First-principles data

crystal  space group  case  experiment  functional  remark  result
Ca4PbTe5  I4/mmm, No. 139  -  -  DFT-r2SCAN  -  V/N 33.1 Å3/atom
FeIr2Ni8  C2/m, No. 12  (110) face, 3.4 Å slab  -  vdW-DF  -  density of states within about 0.2 eV of the Fermi energy 1.725 states/eV per atom; DOS spin polarization near EF -35.95 %; max. atomic spin moment ms 2.884 μB
Co4Cu  I4/m, No. 87  (101) face, 8.9 Å slab  -  DFT-r2SCAN  -  surface formation energy 2.58 J m-2
Zn5S2SeTe2  R3m  (11-20) surface, 4.0 Å film  -  HISS+SOC  -  electron affinity χ 2.63 eV
Fe2Pd6Au  Fmmm  -  -  MACE-MPA-0 (machine-learned potential)  -  E_form -0.08 eV/atom
ordered GaAs0.25Sb0.75  P-4m2, No. 115  neutral Cu_i, 32-atom host supercell  undoped GaAs0.25Sb0.75 (alloy, F-43m): band gap 0.68 eV (polycrystal, 300 K, optical)  DFT-HSE06  -  calculated max. energy gap near EF 0.505 eV; calculated energy of the lowest unoccupied state relative to the highest occupied state 0.000 eV
ordered AgInTe0.25Se1.75  P1, No. 1  -  -  DFT-r2SCAN  -  volumetric mass density 5.631 g/cc; mean NN distance 2.603 angstrom; cell length a 7.091 angstrom; b lattice parameter 7.436 angstrom; cell length c 8.788 angstrom; average distance from Te to its 4 nearest neighbors 2.732 angstrom
Ga6P5Sb  Cm, No. 8  neutral V_P (site 1 of 3), pure-element reservoirs, 36-atom supercell  -  DFT-HSE06  doubtful: it includes the strain energy of another functional's geometry  formation energy E_f 3.05 eV
In2PdRh  P4/mmm, No. 123  neutral C_i, 32-atom host supercell  -  r2SCAN+SOC  -  density of states within about 0.4 eV of the Fermi energy 0.380 states/eV per atom
Al2Ni  C2/m, No. 12  -  -  MACE-MPA-0 (machine-learned potential)  -  E_form -0.29 eV/atom
Ti2Cr2C3N  R-3m  (11-20) surface, 7.3 Å film  -  DFT-r2SCAN  -  mean NN distance 1.980 angstrom; distance between the top and bottom atomic planes of the slab 6.016 angstrom; shortest interatomic contact 1.854 angstrom
La6RuIr2Rh  R3  neutral Ir vacancy (next to 6 La and 1 Rh), 30-atom cell, from the pure elements  -  DFT-r2SCAN  -  formation energy E_f 1.38 eV